reduced-density amorphous InGaZnO$_{4}$ (ρ = 5.53 g cm⁻³), Zn atom (bonded to 4 O; 2.66 Å from the defect) at interstitial H (charge +1; as a hydroxyl; nearest metals In at 2.5 Å, Zn at 2.6 Å, In at 2.6 Å, Zn at 2.7 Å and Ga at 2.9 Å) by r2SCAN (remark: not checked against measurements; a learned potential made the glass; includes a lasting rearrangement of the glass; without the cell's charged background, about 0.2 eV higher per unit of positive charge; with the core hole its sign may differ) → initial-state Zn 1s core-level binding energy shift relative to the Zn average in the defect-free film 0.05 eV, initial-state Zn 1s core-level shift (CLS) from the same atom's binding energy in the pristine structure -0.21 eV